First-principles data

DFT-LDA predicts that cubic CaTiO3 (Pm-3m) has a lowest optical phonon at the zone centre (negative if imaginary) of -146.9 cm⁻¹. DFT (PBEsol) predicts that SiGe (R-3m) (-1.5% biaxial strain in the (11-20) plane, other dimensions held) has a lowest optical phonon at the zone centre (negative if imaginary) of 69.24 cm⁻¹. EAM (force field) gives rhombohedral CoPdNi2 (R3m, no. 160) a lowest optical phonon at the zone centre (negative if imaginary) of 75.35 cm⁻¹. DFT (r2SCAN) gives marcasite FeS2 (Pnnm) (+1.6% uniaxial strain along [001]) a lowest optical phonon at the zone centre (negative if imaginary) of 209.3 cm⁻¹. EAM (force field) predicts that TiTa (Cmmm) (+2% biaxial strain in the (001) plane) has a lowest optical phonon at the zone centre (negative if imaginary) of 74.44 cm⁻¹. DFT-LDA predicts that Zr2CN (P4/mmm) has a lowest optical phonon at the zone centre (negative if imaginary) of 219.2 cm⁻¹. PW91 predicts that tetragonal NaGa2 (I4/mmm, no. 139) has a lowest optical phonon at the zone centre (negative if imaginary) of 62.44 cm⁻¹. DFT (PBEsol) gives MgV2O6 (C2/m) (at 4 GPa) a lowest optical phonon at the zone centre (negative if imaginary) of 177.6 cm⁻¹, a mean electronic relative permittivity of 5.677 and a long-wavelength refractive index (mean over directions) of 2.383. DFT (PBEsol) gives orthorhombic InB2AlP4 (Amm2, no. 38) (uniaxially strained by +2% along [001], zero transverse strain) a lowest optical phonon at the zone centre (negative if imaginary) of 58.11 cm⁻¹. MACE-MPA-0 (machine-learned potential) predicts that cubic SiCu3 (Pm-3m, no. 221) (fixed PtCu3 cell) has a lowest optical phonon at the zone centre (negative if imaginary) of 94.12 cm⁻¹. rev-vdW-DF2 gives WMoSe4 (P-6m2) (-2% biaxial strain in the (0001) plane) a lowest optical phonon at the zone centre (negative if imaginary) of 24.97 cm⁻¹. PET-MAD-S 1.6 (machine-learned potential) gives β-AgBiSe2 a lowest optical phonon at the zone centre (negative if imaginary) of 58.86 cm⁻¹.